First-principles data

Al2VO4(PO4) (P1)
functional: r²SCAN
formation enthalpy: -2.83 eV/atom

AcTeBr (P4/nmm)
functional: r²SCAN
ρ: 7.17 g/cm³
decomposition energy (negative if stable): 18 meV atom⁻¹
cohesive energy (E_coh): 4.51 eV/atom

SrCd₂Sb₂ (P3̄m1)
functional: r²SCAN
ε∞ (r2SCAN): 12.93

Th₃Be₂Si₃H (P6̄2m), compare: mixture
functional: BEEF-vdW against the same mixture
ΔE vs. competing-phase mixture (BEEF-vdW): 65 meV atom⁻¹

LiCaCu2As2 (P-3m1)
functional: r²SCAN
ρ: 5.34 g/cm³
decomposition energy (negative if stable): 4 meV atom⁻¹
cohesive energy (E_coh): 3.55 eV/atom
DOS at the Fermi level: 0.42 per eV per atom

Tl2HfS3 (P21/m)
functional: r²SCAN
formation enthalpy: -1.18 eV/atom

CdClF (R3̄m)
functional: rev-vdW-DF2
ρ: 4.83 g/cm³
decomposition energy (negative if stable): 1 meV atom⁻¹

Nb₄C₂SCl₂ (R3m)
functional: r²SCAN+rVV10, from the optical spectrum
free-carrier plasma energy: 4.36 eV

Nb₃O₇F (Cmm2)
functional: r²SCAN
theoretical Kane energy parameter of the lowest vertical band-to-band transition: 0.02 eV

Sn₄As₃ (R3̄m)
functional: r²SCAN
ρ: 6.54 g/cm³
decomposition energy (negative if stable): 11 meV atom⁻¹
cohesive energy (E_coh): 3.12 eV/atom
DOS at the Fermi level: 0.33 per eV per atom

KN₃ (P2/m)
functional: r²SCAN
ρ: 1.98 g/cm³
decomposition energy (negative if stable): 24 meV atom⁻¹
cohesive energy (E_coh): 3.97 eV/atom
observed: KN3 (I4/mcm): density = 2.038 g/cm³

YGaH₂ (Cmcm)
functional: r²SCAN
magnetic moment per atom: 0.00 μ_B/atom

Ba₃Sn₂O₇ (I4/mmm)
functional: HSE
theoretical Eg (direct): 3.95 eV
theoretical band gap including spin-orbit coupling: 3.61 eV
ρ: 6.86 g/cm³
decomposition energy (negative if stable): -1 meV atom⁻¹

ullmannite-type PdSbS (P213)
functional: r²SCAN with spin-orbit coupling
r2SCAN mean spin splitting at EF: 18 meV

Cs2NiAs2 (Cmcm)
functional: r²SCAN+rVV10
ρ: 4.92 g/cm³
decomposition energy (negative if stable): 206 meV atom⁻¹
cohesive energy (E_coh): 2.87 eV/atom
DOS at the Fermi level: 0.59 per eV per atom

Ge₃TeI₂Br₂ (P3̄m1)
functional: HSE
theoretical band gap: 1.82 eV

Zr₂NbH₂ (I4/mmm)
functional: isotropic Eliashberg theory in PBEsol
superconducting transition temperature from isotropic Eliashberg theory: 6.4 K

CsBr2Cl (P2/m)
functional: HSE
theoretical Eg (direct): 3.16 eV

Sr₃Cu₂O₄Br₂ (I4/mmm)
functional: r²SCAN
optical transmission window width above the lowest-energy plasmon: 0.00 eV
spectral width of the hyperbolic region: 1.14 eV
CIELAB chroma C*ab: 7
lightness L*: 36
CIELAB a*: 0.00
CIELAB b*: 7

Rb₂AuICl₆ (Cmmm)
functional: r²SCAN+rVV10
magnetic moment per atom: 0.00 μ_B/atom

SmH₃ (I4/mmm)
functional: r²SCAN
formation enthalpy: -0.63 eV/atom

LiRaCl₃ (P4/mbm)
functional: HSE
theoretical Eg (direct): 6.04 eV
ρ: 4.58 g/cm³

Li₄ZnGaAl₂ (P4̄m2)
functional: phonons alone in PBEsol, at 300 K
electron mean free path at room temperature: 23.3 nm

TlZrN₂ (P6₃/mmc)
functional: r²SCAN
ωp,min over all directions: 3.30 eV
highest Drude plasma frequency along any direction: 4.99 eV
square root of the Fermi-surface average of v_F²: 4.53 10⁵ m/s
resistivity × mean free path (ρλ): 14.8 10⁻¹⁶ Ω m²
best-axis resistivity scaling figure of merit ρ0 × λ: 10.2 10⁻¹⁶ Ω m²
product of bulk resistivity and mean free path along the least favourable axis: 19.2 10⁻¹⁶ Ω m²